Simulation summary

reaction Ir(EtCp)(CO)2* → Ir(cyclo[C(CHCH3)CHCHCHCH])(CO)2* + H* on Ir(111) precovered with 1.9 (EtCp) per nm², in-plane cell area 1.61 nm² | harmonic transition-state theory on r²SCAN+rVV10//rev-vdW-DF2 (remark: the same calculation in rev-vdW-DF2 missed its lab check on clean surfaces' barriers; may be too fast, as any rise to the separated fragments isn't counted) | log10 of the reactive uptake coefficient at 300 °C, excluding site blocking by the layer: 0.0
NH3* → NH2* + H*, Ru(10-15), 2.4 Me-amd nm⁻² precoverage, 1.69 nm² cell, Me-amd: N,N'-dimethylacetamidinate | harmonic transition-state theory on RPBE//rev-vdW-DF2 (remark: any barrier to entering the layer is left out) | log10 of the reactive uptake coefficient at 300 °C, excluding site blocking by the layer: -11.7
surface reaction CH3CH(CH3)OH* → CH3C(CH3)OH* + H* on the (111) face of rhodium at an initial methylcyclopentadienyl (MeCp) coverage of 1.9 nm⁻², in-plane cell area 1.57 nm² | harmonic transition-state theory on optB88-vdW//rev-vdW-DF2 (remark: the same calculation in rev-vdW-DF2 missed its lab check on clean surfaces' barriers; any barrier to entering the layer is left out; may be too fast, as any rise to the separated fragments isn't counted) | log10 of the reactive uptake coefficient at 300 °C, excluding site blocking by the layer: -2.9
dissociation of adsorbed HCHO into adsorbed CH2 and O on (CH3)3CN-precovered Mo(110) (2.9 (CH3)3CN per nm²), in-plane cell area 1.75 nm² | harmonic transition-state theory on RPBE//rev-vdW-DF2 (remark: any barrier to entering the layer is left out) | log10 of the reactive uptake coefficient at 300 °C, excluding site blocking by the layer: 0.0